Calculated properties

crystal  case  functional  formation energy (charge +3, Fermi level at VBM) [eV]  formation energy (charge +2, Fermi level at VBM) [eV]  formation energy (charge +1, Fermi level at VBM) [eV]  formation energy (charge 0, Fermi level at VBM) [eV]  formation energy (charge -1, Fermi level at VBM) [eV]
orthorhombic perovskite ZrBaS₃  N on the S site, 4c site (0.5, 0.25, 0.56), most favorable growth conditions for this defect  r2SCAN+rVV10 with HSE06 band edges  -0.06  0.54  1.21  2.33  3.02